Simulation summary

He–Bi pair (neutral atoms, isolated), lowest electronic state found, head-on collision, vs. center-of-mass energy; scalar-relativistic MP2 (remark: not checked against measurements; lacks spin-orbit coupling, which matters here); r$_{min}$(E = 1 eV) 2.162 Å; r$_{min}$(E = 3 eV) 1.703 Å; r$_{min}$(E = 10 eV) 1.275 Å; r$_{min}$(E = 30 eV) 0.997 Å; r$_{min}$(E = 100 eV) 0.720 Å
otherwise H-terminated 4H-SiC(000$\bar{1}$) with bilayer steps, reaction F* + H* → HF(g) (recombinative desorption) at an atom of a step's edge and a top atom bonded to it (Si-F and C-H), cell cross-section 2.62 nm² parallel to the surface; transition-state theory on r2SCAN+rVV10 (remark: this method missed its lab check on barriers; the products lie above the transition state; the saddle may be that of another motion); log10 k (k in s⁻¹) at 1100 °C -0.7; log10 k (k in s⁻¹) at 1350 °C 1.7; log10 k (k in s⁻¹) at 1600 °C 3.4
tetragonal (P42/nmc) phase of ZrO$_{2}$ doped with Sc on 6.25% of cation sites, with 1.56% of the O sites vacant for charge compensation, lattice-matched to the polar phase's (111) plane under -3% biaxial strain, own minimum-energy orientation, cation disorder from a single Zr$_{30}$Sc$_{2}$O$_{63}$ SQS; r2SCAN+rVV10 (remark: this method missed its lab check; the tetragonal cell is distorted, and is tetragonal only on average); mean static relative permittivity at constant strain 28.1; static permittivity normal to the film at fixed strain, with its fourfold axis at about 55° to the film's normal 30.3; lowest principal static κ at fixed strain 18.0; intermediate principal static dielectric constant (strain-clamped) 28.8; greatest principal value of the static relative permittivity tensor at zero strain change 37.5
reaction H2* + O* → OH* + H* on Mo/N-terminated β-Mo2N(001); harmonic transition-state theory on optB88-vdW//rev-vdW-DF2 (remark: the same calculation in rev-vdW-DF2 missed its lab check on barriers); log10 of the forward reaction rate per site in s⁻¹ at unit coverages and 200 °C 7.0; log10 of the forward reaction rate per site in s⁻¹ at unit coverages and 300 °C 8.0; log10 of the forward reaction rate per site in s⁻¹ at unit coverages and 400 °C 8.7; log10 of the backward rate constant in site⁻¹ s⁻¹ at 300 °C and unit coverages 8.7
rearranged form of hydroxylated hexagonal La2O3(0001), with OH, after replacing 5.0 OH per nm² by Br, reaction OH(surface) + HBr(g) → Br(surface) + H2O(g), 1.20 nm² cell; RPBE//r2SCAN+rVV10 (remark: not checked against measurements; a rebuilt layer, which a real surface needn't reach); mean ΔE$_{rxn}$ from zero up to this coverage -0.68 eV; mean differential reaction energy over the coverage step from 2.5 per nm² to this coverage -0.41 eV
adsorbed W(CO)$_{6}$ on CH$_{3}$-terminated amorphous SiO$_{2}$, with 4.1 CH$_{3}$ per nm² bonded to surface Si, coverage 0.69 × 10¹⁴ cm⁻², molecular state; ωB97M-V//r2SCAN+rVV10 (remark: not checked against measurements; one small patch, and a learned potential made the glass); electronic adsorption energy ΔE$_{ads}$, exothermic negative -0.60 eV
surface step Al(CH$_{3}$)$_{2}$* + TiBr$_{4}$* → Al(CH$_{3}$)$_{2}$Br* + TiBr$_{3}$* on the aluminum-terminated (110) face of Al$_{3}$Ti; optB88-vdW//rev-vdW-DF2 (remark: the same calculation in rev-vdW-DF2 missed its lab check; the program warned about an electronic state; further bonds break past the saddle); E$_{a}$ relative to separately adsorbed reactants 0.32 eV
Si(100)-(2×1), with one OH and one H on each dimer, and every OH on the same side of the row, after replacing 3.4 OH per nm² by Cl, 1.18 nm² cell; HSE06//r2SCAN+rVV10 (remark: r2SCAN+rVV10 missed its lab check on level shifts); E$_{HOMO}$ of the slab's top half (vs. vacuum level) -6.18 eV; E$_{CBM}$ − E$_{vac}$ for the slab's top half -4.36 eV
anatase-phase TiO$_{2}$ in which 1 Zn and 2 Sb replace Ti atoms in a cell of 8 formula units, lowest-energy configuration found, relaxed to zero stress, space group P2, parent anatase axes with a ≤ b, single domain at 0 K and constant strain; PBEsol (remark: the same calculation in r2SCAN+rVV10 missed its lab check); b-axis relative permittivity between −1 and +1 MV/cm 32.5; polarization change ΔP along b under a field of 1 MV/cm applied in the stiffer sense 2.78 μC cm⁻²; b-axis energy storage density (ESD) at 1 MV/cm in the stiffer sense 1.38 J/cm³; induced dipole moment per unit volume at 1 MV/cm along the dielectrically softer sense of b 2.80 μC cm⁻²; W$_{st}$ (1 MV/cm, E ∥ b, softer sense) 1.39 J/cm³
Cl at the Mo/TiN coincidence phase boundary, (110) plane of Mo against the Ti-terminated (111) plane of TiN, areal solute density 1/0.98 nm⁻², commensurate 14:13 surface cells, θ = 0.8°, ε(TiN) = 0.2%, -2.7%; r2SCAN (remark: this method missed its lab check; an idealized interface, with no sites tried inside the TiN); Rice-Wang change in work of separation per solute atom, solute on the TiN fracture surface (negative if embrittling) -5.45 eV; ΔW$_{sep}$ (solute on the TiN fracture surface) -0.89 J/m2
Rh(C2H4)2Cp adsorbed on Rh(111) precovered with 3.8 NH per nm², 1.57 nm² of surface per periodic cell; rev-vdW-DF2; sum of net atomic Bader charges over the adsorbate -0.05 e; adsorption-induced work function change -0.38 eV; maximum harmonic vibrational wavenumber of the adsorbate 3106 cm^-1
a-TiO$_{2}$ slab with 4.1 surface OH per nm², reaction O-H* + MoF6 → O-MoF5* + HF (with that O pulled off the surface in the product's settled form), 1.46 nm² supercell, gas pressure 10 Pa; transition-state theory on ωB97M-V//r2SCAN+rVV10 (remark: r2SCAN+rVV10 missed its lab check on sticking probabilities; a higher saddle may lie on the way; an unconfirmed saddle; one patch of a glass that a learned potential made; with estimated vibrations); base-10 logarithm of the per-site net rate in s⁻¹ at 150 °C, assuming no competing reactions 3.4; base-10 logarithm of the per-site net rate in s⁻¹ at 250 °C, assuming no competing reactions 2.8; base-10 logarithm of the per-site net rate in s⁻¹ at 350 °C, assuming no competing reactions 2.4; base-10 logarithm of the per-site net rate in s⁻¹ at 450 °C, assuming no competing reactions 2.1
Si$_{28}$B$_{24}$N$_{54}$C$_{8}$H$_{10}$ model of amorphous SiBCN with 8 at.% hydrogen, reaction Si-C + HF → Si-F + H-C of one molecule with one Si-C bond, one bond chosen for a low TS, 1.9 Å long, coordination 3 N + 1 C at the attacked Si and 2 B + 2 Si at the leaving C, angles to the bond at that C 91°, 109°, 118°; rev-vdW-DF2 on r2SCAN+rVV10 geometries (remark: the same calculation in r2SCAN+rVV10 missed its lab check on reaction energies; the glass is a bond-switching model; this glass's gap and easiest reactions may be those of defects; the molecule splits at another bond first; the attacked bond doesn't fully break); ΔE$_{rxn}$ (vs. free molecule + empty glass, negative = favourable) 0.18 eV
heavily lanthanum-doped ZnO (P63mc, 6.25% of the zinc replaced, 2.6×10²¹ dopant atoms/cm³), periodic dopants in charge state q = 0, undoped lattice parameters from r2SCAN, w/o SOC; HSE06 on r2SCAN geometries (remark: this method missed its lab check; the Fermi level is uncertain); E$_{F}$ − E$_{V}$ 4.078 eV; shift of the absorption edge to higher energy 1.803 eV
alpha-As$_{2}$Te$_{3}$ [C2/m, #12], O-on-Te substitution ($\mathrm{O_{Te}}$), Wyckoff letter i, multiplicity 4, bonded to 3 As, mean bond length 2.82 Å; r2SCAN+rVV10 with HSE06 band edges (remark: a lower state may be missing; spin-orbit coupling matters here, and is left out; a charge may not be stable; this method missed its lab check); charge-state transition level (0/2-) referenced to the VBM 0.63 eV; charge-state transition level (0/2-) under the CBM 0.13 eV
gas-phase dissociative electron attachment e⁻ + cyclopentanone → C5H7O⁻ (SMILES O=C1[CH]CCC1) + H; r2SCAN-D4//ωB97X-D3(BJ) (remark: not checked against measurements); thermochemical threshold at 0 K 2.20 eV
e + GeF$_{2}$(NH$_{2}$) → NH$_{2}$ + GeF$_{2}$+ + 2e (dissociative ionization, gas phase); ωB97M-V//ωB97X-D3(BJ) (remark: not checked against measurements); thermochemical threshold at 0 K 12.82 eV
a-Ta$_{2}$O$_{5}$ slab with 4.7 surface OH per nm², reaction [C2H5O]* + HfCl4 → Cl* + [C2H5O]HfCl3 at a full inhibitor layer of ethanol (bound by EtOH + OH* → C2H5O* + H2O; 4.7 per nm²), cell footprint 1.27 nm²; rev-vdW-DF2//r2SCAN+rVV10 (remark: not checked against measurements; in the adsorbed product the ligand only bridges to the surface; one patch of a glass that a learned potential made; the slab has a lower form); reaction energy before product desorption, relative to the separated reactants -0.97 eV
elementary step MoO$_{2}$Cl$_{2}$* + B* → MoO$_{2}$Cl* + BCl* on Mo(111); rev-vdW-DF2 (remark: the barrier may be too low, as DFT didn't follow the whole path); Mo–Cl distance in the transition state, breaking bond 3.56 Å; Cl–B distance in the transition state, forming bond 2.10 Å; TS imaginary mode frequency with a frozen slab (absolute value) 75 cm^-1; net atomic Bader charges summed over the adsorbate in the transition state -2.61 e; zero-point energy correction to the forward activation energy -0.02 eV
Ir(111) with one fcc-bound O atom per four top-layer Ir atoms (2×2 periodicity), P atom (in HP; bonded to H, and to O and 2 Ir of the surface) of reacted PH3 (split into HP (on Ir and O), OH (with O from the slab, with no bond to the surface) and H (on Ir)), areal coverage of 0.98 per square nanometer; PBEsol ΔSCF on r2SCAN+rVV10 geometries (remark: its lab check passed, but had no case like this; other products may be lower); P 2p3/2 binding energy (referenced to the Fermi level, calibrated to one measured line) 130.74 eV
amorphous Ga-Zn-O with Ga:Zn = 2:1, Ga atom (neighbours O at 1.82, 1.84 and 1.93 Å; H at 1.60 Å; nearest metal Ga at 2.71 Å; 1.6 Å from the defect) at an O vacancy holding one H (charge 0; as H on metal; the missing O was bonded to 3 Ga; nearest metals Ga at 1.6 Å, Ga at 2.1 Å, Ga at 2.1 Å, Zn at 3.4 Å and Ga at 3.5 Å); LAK on r2SCAN geometries (remark: not checked against measurements; a learned potential made the glass; the isotropic part lacks core polarization; this form is never the stable one in HSE06); isotropic hyperfine coupling a$_{iso}$ of gallium-69 749 MHz; ⁶⁹Ga hyperfine tensor eigenvalue closest to zero 720 MHz; ⁶⁹Ga hyperfine coupling A$_{yy}$ (intermediate-magnitude principal value) 722 MHz; ⁶⁹Ga hyperfine tensor eigenvalue of greatest magnitude 804 MHz
polar orthorhombic (Pca21) HfO$_{2}$, (111)-oriented film, ε = -1% (biaxial), monodomain, x1 along the long cell axis, x3 along P referenced to fluorite; PBEsol (remark: not checked against measurements); elastic modulus C44 94 GPa; elastic modulus C55 99 GPa; elastic modulus C66 140 GPa
bond-breaking step that turns adsorbed CH$_{3}$CH$_{2}$CH$_{2}$CH$_{3}$ into adsorbed CH$_{3}$CH$_{2}$CH$_{2}$CH$_{2}$ plus hydrogen adatom on Co/Si-terminated CoSi(100); r2SCAN+rVV10//rev-vdW-DF2 (remark: not checked against measurements; the slab's lower magnetic state isn't used); ΔE$_{r}$ (each adsorbed species calculated separately) -0.05 eV
amorphous SiO2 on amorphous InGaZnO4 (model 2), Zn atom (bonded to 5 O at 1.91 to 2.20 Å; 1.2 Å into the amorphous InGaZnO4 from the interface) in a stack; r2SCAN ΔSCF on HSE06 geometries (remark: atoms' shifts narrowly missed their lab check; one small model of the interface); Zn 2p chemical shift from the average binding energy in the bulk-like region of the amorphous InGaZnO$_{4}$ -0.21 eV
amorphous In-Ga-Zn-O (In:Ga:Zn = 1:2:1), Ga atom (bonded to 4 O; to 5 O without the defect; 2.61 Å from the defect) at interstitial H (charge -1; as a hydroxyl; nearest metals Ga at 2.5 Å, Ga at 2.6 Å, Ga at 2.6 Å, In at 2.7 Å and Ga at 3.4 Å); LAK on r2SCAN geometries (remark: such values missed their lab check; a learned potential made the glass; metals trap two of the electrons, and in HSE06 such forms are almost never as stable as charge +1; includes a lasting rearrangement of the glass); ⁷¹Ga quadrupolar coupling constant C_Q 11.1 MHz
organosilicate glass (SiCOH) with 25% of its bridges as Si-CH$_{2}$-Si (Si$_{32}$C$_{16}$O$_{48}$H$_{32}$ model), reaction Si-O + HF → Si-F + H-O of one molecule with one Si-O bond, initial state with the molecule next to one representative site: d(Si–O) = 1.62 Å, ∠Si–O–Si = 144°, attacked Si neighbors 4 O, leaving O neighbors 2 Si; r2SCAN+rVV10 (remark: the glass is a bond-switching model); net Bader charge of the silicon atom under attack 3.26 e; net atomic charge of the leaving O from Bader analysis -1.63 e; Bader charge of the fluorine from the molecule -0.80 e; transferred-H Bader charge 0.75 e
lone Ru adatom on the Cu-alloyed Co(0001) surface, with Cu in 25% of top-layer sites; RPBE (remark: the same calculation in r2SCAN+rVV10 missed its lab check on metal adatoms; the added element's arrangement is assumed); adatom binding energy relative to the free atom (negative = bound) -4.183 eV
CH$_{3}$N adsorbed on the Si-terminated Mo$_{3}$Si(110) surface; r2SCAN+rVV10//rev-vdW-DF2 (remark: the same calculation in rev-vdW-DF2 missed its lab check); E$_{f}$ [CH$_{4}$(g)/NH$_{3}$(g)/H$_{2}$(g) reference] 0.59 eV
amorphous In-Ga-O with In:Ga = 1:2, Ga atom (bonded to 4 O; 3.01 Å from the defect) at an O vacancy holding one H (charge +1; as H on metal; the missing O was bonded to 2 In and 1 Ga; nearest metals Ga at 1.9 Å, In at 2.2 Å, In at 2.4 Å, Ga at 3.0 Å and Ga at 3.4 Å); LAK on r2SCAN geometries (remark: such values missed their lab check; a learned potential made the glass); ⁷¹Ga quadrupolar coupling constant C_Q -11.9 MHz
diamond (111) face with all other surface sites capped by H atoms, reaction CH3* → CH3(g) (desorption of a radical) at a surface C atom, neighbouring C site occupied by H, cell area 0.88 nm²; HSE06-D3(BJ)//r2SCAN+rVV10 (remark: not checked against measurements); desorption energy (E$_{des}$) 3.68 eV
2H-MoS$_{2}$ [P6$_{3}$/mmc, #194], B at an interstitial site ($\mathrm{B_{i}}$); r2SCAN+rVV10 (remark: the spin is unsure; a lower state may be missing); local magnetic moment on the B atom in charge state -2, within its PAW sphere 0.01 μB
pseudomorphic Rh on Ni(110); r2SCAN+rVV10; epitaxial strain vs. relaxed fcc (110) of the film material (tension > 0) -8.5 %